Computed values

Crystal & Symmetry & System & Theory & EA [eV] \\
\hline
Cu2HgSiTe3Se & Cm & (110) surface, ending in half a plane of Hg over Te, Cu and Se, from the bulk band edges & HSE & 4.1 \\
Mg2SrSb2 (10-12) surface & P-3m1 & Sb termination above Mg, from the bulk band edges & HSE & 3.1 \\
Ba2GeSe2S2 (010) surface & P21/m & Se termination above Ba2GeS2, from the bulk band edges & HSE & 3.2 \\
UP2S7 & Fddd & (113) surface, ending in half a plane of S over S, half a plane of S and PS, from the bulk band edges & HSE & 4.8 \\
SrIrTeO6 & P312 & (10-11) surface, ending in O over O and Te, from the bulk band edges & r²SCAN & 5.0 \\
InCd2AgS4 (010) surface & Cm & InCd2AgS4 termination above InCd2AgS4, from the bulk band edges & HSE & 4.7 \\
Mg3PtO8B2 (111) surface & C2/m & O termination above half a plane of Mg2B2, 2 O, O and MgPt, from the bulk band edges & r²SCAN & 4.1 \\
hexagonal LaO3H3 (10-11) surface & - & half a plane of H termination above O, half a plane of H and O, from the bulk band edges & HSE & 0.7 \\